Simulation summary

dissociation of GeH₂(AsH₃) into GeH(AsH₃) and H in the gas phase by r2SCAN-D4//ωB97X-D3(BJ) (remark: not checked against measurements) → bond dissociation energy at 0 K 2.84 eV
the gas-phase dissociation RhCp → Rh + Cp by CCSD(T)//ωB97X-D3(BJ) (remark: not checked against measurements; a ground state's spin is unsure; an atom's spin-orbit lowering may be too small) → bond dissociation energy at 0 K 3.31 eV
gas-phase dissociation HfF4(py) → HfF3(py) + F, py: pyridine by ωB97M-V//ωB97X-D3(BJ) (remark: not checked against measurements) → bond dissociation energy at 0 K 6.67 eV
the gas-phase dissociation W(CO)3(N2) → W(CO)2(N2) + CO by PBE0-D3(BJ)//ωB97X-D3(BJ) (remark: not checked against measurements) → bond dissociation energy at 0 K 2.60 eV
gas-phase dissociation SiMe2(vinyl) → SiMe(vinyl) + CH3 by PBE0-D3(BJ)//ωB97X-D3(BJ) (remark: not checked against measurements) → bond dissociation energy at 0 K 2.78 eV
the gas-phase dissociation FNO2 → FNO + O by PBE0-D3(BJ)//ωB97X-D3(BJ) (remark: not checked against measurements) → bond dissociation energy at 0 K 3.12 eV
gas-phase dissociation CH2OMe → HCHO + CH3, parent molecule: methoxymethyl radical by CCSD(T)//ωB97X-D3(BJ) (remark: not checked against measurements) → bond dissociation energy at 0 K 0.29 eV
gas-phase dissociation GaCl(NMe3) → Ga(NMe3) + Cl by CCSD(T)//ωB97X-D3(BJ) (remark: not checked against measurements) → bond dissociation energy at 0 K 4.80 eV
gas-phase dissociation SH(NMe2) → S(NMe2) + H by PBE0-D3(BJ)//ωB97X-D3(BJ) (remark: not checked against measurements) → bond dissociation energy at 0 K 2.78 eV
dissociation of NiHI into NiI and H in the gas phase by B2GP-PLYP-D3(BJ)//ωB97X-D3(BJ) (remark: not checked against measurements) → bond dissociation energy at 0 K 1.61 eV
the gas-phase dissociation RuF3(OH) → RuF2(OH) + F by B2GP-PLYP-D3(BJ)//ωB97X-D3(BJ) (remark: not checked against measurements; a ground state's spin is unsure) → bond dissociation energy at 0 K 3.47 eV
gas-phase dissociation Ni(EtCp)(OH) → Ni(OH) + EtCp by B2GP-PLYP-D3(BJ)//ωB97X-D3(BJ) (remark: not checked against measurements; spin-contaminated; an electronic state is unsure) → bond dissociation energy at 0 K 3.80 eV
the gas-phase dissociation LaOF → LaF + O by ωB97M-V//ωB97X-D3(BJ) (remark: not checked against measurements; spin-contaminated) → bond dissociation energy at 0 K 7.26 eV
the gas-phase dissociation InCl2(NMe3) → InCl(NMe3) + Cl by B2GP-PLYP-D3(BJ)//ωB97X-D3(BJ) (remark: not checked against measurements) → bond dissociation energy at 0 K 2.31 eV
the gas-phase dissociation IrO(OH)2 → Ir(OH)2 + O by ωB97M-V//ωB97X-D3(BJ) (remark: not checked against measurements; includes a large, rough spin-orbit shift; a ground state's spin is unsure; spin-contaminated) → bond dissociation energy at 0 K 4.60 eV
the gas-phase dissociation TaCl(OEt) → Ta(OEt) + Cl by ωB97M-V//ωB97X-D3(BJ) (remark: not checked against measurements; a ground state's spin is unsure; spin-contaminated) → bond dissociation energy at 0 K 5.42 eV
vapor-phase PtBr(CO)₂ splitting into neutral PtBr(CO) and CO fragments by ωB97M-V//ωB97X-D3(BJ) (remark: not checked against measurements) → bond dissociation energy at 0 K 0.84 eV
gas-phase dissociation Al(CH2SiMe3)Cl2 → Al(CH2SiMe3)Cl + Cl by B2GP-PLYP-D3(BJ)//ωB97X-D3(BJ) (remark: not checked against measurements) → bond dissociation energy at 0 K 5.04 eV
the gas-phase dissociation SiH2(tBu) → SiH2 + tBu by r2SCAN-D4//ωB97X-D3(BJ) (remark: not checked against measurements) → bond dissociation energy at 0 K 2.42 eV
gas-phase dissociation SiH2Et2 → SiHEt2 + H by PBE0-D3(BJ)//ωB97X-D3(BJ) (remark: not checked against measurements) → bond dissociation energy at 0 K 3.75 eV
the gas-phase dissociation NsBu2 → CH3CH2CH(CH3)N + CH3CHCH2CH3, parent molecule: di-sec-butylaminyl radical by ωB97M-V//ωB97X-D3(BJ) (remark: not checked against measurements) → bond dissociation energy at 0 K 3.17 eV
dissociation of RuF(OH) into Ru(OH) and F in the gas phase by PBE0-D3(BJ)//ωB97X-D3(BJ) (remark: not checked against measurements) → bond dissociation energy at 0 K 5.08 eV
dissociation of WH₂Cl₄ into WHCl₄ and H in the gas phase by CCSD(T)//ωB97X-D3(BJ) (remark: not checked against measurements) → bond dissociation energy at 0 K 2.02 eV
the gas-phase dissociation OsO2F2 → OsOF2 + O by B2GP-PLYP-D3(BJ)//ωB97X-D3(BJ) (remark: not checked against measurements) → bond dissociation energy at 0 K 4.89 eV